First-principles data

Q: What does r2SCAN give for Mn2Ni3As (space group R-3m)?
A: The spectral width of the hyperbolic regime is 0.00 eV and the mean ε2 over 800–2500 nm (interband only, no Drude term) is 30.

Q: What does r2SCAN give for SnP2 (space group Cmmm)?
A: The spectral width of the hyperbolic regime is 0.00 eV and the mean ε2 over 800–2500 nm (interband only, no Drude term) is 7.2.

Task: estimate the r2SCAN result for Ca2Ir2Ga3Sn (space group Cm).
Answer: spectral width of the hyperbolic regime 0.00 eV and mean ε2 over 800–2500 nm (interband only, no Drude term) 25

Q: What does r2SCAN give for NdNi9Si2 (space group I41/amd)?
A: The spectral width of the hyperbolic regime is 0.00 eV and the mean ε2 over 800–2500 nm (interband only, no Drude term) is 59.

Task: estimate the r2SCAN result for ordered Ag2In0.5Ga0.5 (space group Cmcm).
Answer: spectral width of the hyperbolic regime 0.00 eV and mean ε2 over 800–2500 nm (interband only, no Drude term) 50

Q: What does r2SCAN give for La2MgAu4Sn (space group P-3m1)?
A: The spectral width of the hyperbolic regime is 0.00 eV and the mean ε2 over 800–2500 nm (interband only, no Drude term) is 33.

Task: estimate the r2SCAN result for PdCu5Zn6 (space group Cmmm).
Answer: spectral width of the hyperbolic regime 0.00 eV and mean ε2 over 800–2500 nm (interband only, no Drude term) 21

Q: What does r2SCAN give for CaAu4Al8Si (space group P4mm)?
A: The spectral width of the hyperbolic regime is 0.00 eV and the mean ε2 over 800–2500 nm (interband only, no Drude term) is 38.